PtAu2 (R-3m) | r²SCAN | ρλ along the worst axis 12.3 ×10⁻¹⁶ Ω m²
ScFe6Sn6 (P6/mmm) | r²SCAN | ρλ along the worst axis 28.3 ×10⁻¹⁶ Ω m²
Pd6AgAu (C2/m) | r²SCAN | ρλ along the worst axis 14.2 ×10⁻¹⁶ Ω m² | current spin polarization 20 %
Ba2MgZn2 (C2/c) | r²SCAN | ρλ along the worst axis 29.6 ×10⁻¹⁶ Ω m²
FePt6In (P4/mmm) | r²SCAN | ρλ along the worst axis 16.3 ×10⁻¹⁶ Ω m²
Pt5Cu2Au (Pbam) | r²SCAN | ρλ along the worst axis 10.6 ×10⁻¹⁶ Ω m²
CeAgSi2 (Cmcm) | r²SCAN | ρλ along the worst axis 37.1 ×10⁻¹⁶ Ω m²
V3RuIr2 (P4/mmm) | r²SCAN | ρλ along the worst axis 16.0 ×10⁻¹⁶ Ω m²
Eu2BiFeO7 (Imma) | r2SCAN+U | ρλ along the worst axis 158 ×10⁻¹⁶ Ω m² | current spin polarization 100 %
Ta4FeSi3 (I4/mcm) | r²SCAN | ρλ along the worst axis 42.8 ×10⁻¹⁶ Ω m² | current spin polarization 7 %
Ti2FeSb (P21/m) | r²SCAN | ρλ along the worst axis 35.1 ×10⁻¹⁶ Ω m²
TiCrC2 (P63/mmc) | r²SCAN | ρλ along the worst axis 200 ×10⁻¹⁶ Ω m²
AlGe (Imm2) | r²SCAN | ρλ along the worst axis 143 ×10⁻¹⁶ Ω m²
NiRhSb6 (C2/m) | r2SCAN+rVV10 | ρλ along the worst axis 42.6 ×10⁻¹⁶ Ω m²
Mg13Ir3 (R-3c) | r²SCAN | ρλ along the worst axis 22.2 ×10⁻¹⁶ Ω m²
CaPt4Ge2 (P42/mnm) | r²SCAN | ρλ along the worst axis 25.3 ×10⁻¹⁶ Ω m²
Hf2CoP (P21/m) | r²SCAN | ρλ along the worst axis 23.7 ×10⁻¹⁶ Ω m²
CaLaNi2In4 (Amm2) | r²SCAN | ρλ along the worst axis 20.1 ×10⁻¹⁶ Ω m²
Ta2PtGa3 (P63/mmc) | r²SCAN | ρλ along the worst axis 27.1 ×10⁻¹⁶ Ω m²
Ra3PaO6 (R-3) | r²SCAN | ρλ along the worst axis 201 ×10⁻¹⁶ Ω m² | current spin polarization -100 %
ScRhAs (Pnma) | r²SCAN | ρλ along the worst axis 37.3 ×10⁻¹⁶ Ω m²
Au3Ge2 (Cmcm) | r²SCAN | ρλ along the worst axis 20.5 ×10⁻¹⁶ Ω m²
ScNiRu2C (P4/mmm) | r²SCAN | ρλ along the worst axis 61.2 ×10⁻¹⁶ Ω m² | current spin polarization -50 %
Y4Rh2Ir (R-3m) | r²SCAN | ρλ along the worst axis 18.8 ×10⁻¹⁶ Ω m²